First-principles data

## Ca2ZnGe3H2 (Pm), Li substituting for Ca (site 1 of 2), 1 in 8
PET-OMat-S (machine-learned potential) results
substitution energy: 1.36 eV

## InAlO3 (R32), Ge substituting for In, 1 in 8
DFT (PBE) results
remark: doubtful: it includes the strain energy of another functional's geometry
substitution energy: 1.52 eV

## TiCo2NiSi5 (Imm2), W replacing Ti (W(Ti)), 1 in 4
DFT (PBEsol) results
substitution energy: 1.31 eV

## FeNiB (Amm2), Cu replacing Ni (Cu(Ni)) (site 2 of 3), 1 in 8
PET-OMat-S (machine-learned potential) results
substitution energy: 0.66 eV

## Ca2Be4As3P (P1), Te replacing As (Te(As)) (site 2 of 3), 1 in 15
PBE+D3 results
remark: doubtful: it includes the strain energy of another functional's geometry
substitution energy: 0.97 eV

## Ag6InSn (P4/mmm), Al replacing Sn (Al(Sn)), 1 in 4
PET-MAD-S 1.6 (machine-learned potential) results
substitution energy: -0.10 eV

## ordered Si0.75Ge0.25O2 (C2), Al replacing Si (Al(Si)) (site 1 of 2), 1 in 12
DFT (PBEsol) results
substitution energy: 2.76 eV

## layered Li2MnO3 (C2/m), Pt replacing Li (Pt(Li)) (site 2 of 3), 1 in 12
DFT-LDA results
substitution energy: 6.47 eV

## SnGeSiN4 (P2_1/m), Ce replacing Sn (Ce(Sn)), 1 in 4
PET-OMat-S (machine-learned potential) results
substitution energy: -2.64 eV

## WMoS2Se2 (P-6m2), Nb replacing W (Nb(W)), 1 in 4
vdW-DF-cx results
remark: doubtful: it includes the strain energy of another functional's geometry
substitution energy: -0.85 eV

## YAlO3 (Imma), Ti replacing Y (Ti(Y)), 1 in 8
MACE-MPA-0 (machine-learned potential) results
substitution energy: 2.81 eV

## WReO6 (P4/mmm), Nb replacing W (Nb(W)), 1 in 4
DFT (PBE) results
remark: doubtful
substitution energy: -0.89 eV

## ordered AlSb0.75As0.25 (P-43m), Te replacing Sb (Te(Sb)), 1 in 12
DFT-LDA results
remark: doubtful: it includes the strain energy of another functional's geometry
substitution energy: 0.47 eV

## NaH (Fm-3m), Al substituting for Na, 1 in 16
optB88-vdW results
remark: doubtful: it includes the strain energy of another functional's geometry
substitution energy: 2.26 eV

## Cs5RbCl6 (P-3m1), I substituting for Cl (site 3 of 3), 1 in 18
r²SCAN+D4 results
remark: doubtful: it includes the strain energy of another functional's geometry
substitution energy: 0.86 eV

## CdTe, Mn replacing Cd (Mn(Cd)), 1 in 16
RPBE results
remark: doubtful: it includes the strain energy of another functional's geometry
substitution energy: 0.41 eV

## TlGaSeTe (R3m), Bi replacing Te (Bi(Te)), 1 in 7
r²SCAN+rVV10 results
remark: doubtful: it includes the strain energy of another functional's geometry
substitution energy: 1.08 eV

## LiPdGaCl6 (P-31c), Co replacing Ga (Co(Ga)), 1 in 4
vdW-DF results
remark: doubtful: it includes the strain energy of another functional's geometry
substitution energy: 1.56 eV

## CdZn5S6 (P3m1), P replacing S (P(S)) (site 2 of 6), 1 in 18
r2SCAN meta-GGA results
substitution energy: 2.49 eV

## Cs2PdC2 (P-3m1), Ga substituting for C, 1 in 12
r²SCAN+D3(BJ) results
remark: doubtful: it includes the strain energy of another functional's geometry
substitution energy: 2.85 eV

## CoNiSi (F-43m), Ge replacing Si (Ge(Si)), 1 in 8
DFT (PBEsol) results
substitution energy: 0.45 eV

## SbVSe4 (P-6m2), Sn replacing vanadium (Sn(V)), under +2% of biaxial strain in the (0001) plane (on the ordered crystal's own axes), 1 in 4
rev-vdW-DF2 results
substitution energy: 2.16 eV

## YGa2 (P6/mmm), Li substituting for Ga, 1 in 16
r2SCAN meta-GGA results
remark: doubtful: it includes the strain energy of another functional's geometry
substitution energy: 1.70 eV

## B20 CoGe, In replacing Ge (In(Ge)), 1 in 16
DFT (PBEsol) results
substitution energy: 1.13 eV

## ilmenite-type LiAsO3, N replacing O (N(O)), 1 in 24
DFT (PBEsol) results
substitution energy: 4.65 eV

## GaAl3N4 (Pmc21), Zn substituting for Al (site 1 of 3), 1 in 12
DFT (PBE) results
substitution energy: 4.45 eV

## ordered Sn0.125Si0.375Ge0.5 (P-43m), Mg replacing Sn (Mg(Sn)), 1 in 4
DFT (PBEsol) results
remark: doubtful
substitution energy: 1.29 eV

## ordered CdAs0.5P1.5 (C2), In replacing Cd (In(Cd)), 1 in 8
AM05 results
remark: doubtful: it includes the strain energy of another functional's geometry
substitution energy: 0.43 eV

## Pt5TlSi (P4/mmm), In replacing Tl (In(Tl)), under +2.25% of biaxial strain in the (001) plane (on the ordered crystal's own axes), 1 in 4
DFT (PBEsol) results
substitution energy: -1.38 eV

## Li5In4 (P-3m1), Cd replacing In (Cd(In)) (next to 3 In and 11 Li), 1 in 16
PET-MAD-S 1.6 (machine-learned potential) results
substitution energy: 0.15 eV

## HfTi2N3 (P2/m), S replacing N (S(N)) (site 4 of 4), 1 in 12
DFT (PBE) results
remark: doubtful
substitution energy: 2.61 eV

## Y4P2S3 (P-6m2), I replacing S (I(S)), 1 in 9
DFT-LDA results
substitution energy: 1.98 eV